According to r²SCAN, tetragonal CrCu₄ [I4/m, tetragonal] has a ρ of 8.326 g/cm3, an average nearest-neighbor distance ⟨dNN⟩ of 2.543 Å, an a of 5.784 Å, a cell parameter along the c axis of 3.651 Å and an average Cu-site bond length (12 nearest neighbors) of 2.583 Å.

At the HSE06+D3 level, C10H10F6BrN2P [C2/m] shows a ρ of 1.793 g/cm3, an average nearest-neighbor distance ⟨dNN⟩ of 1.255 Å, an a of 13.14 Å, a unit cell dimension b of 6.643 Å, a cell parameter along the c axis of 8.364 Å and a lattice angle β of the conventional cell of 103.6 deg.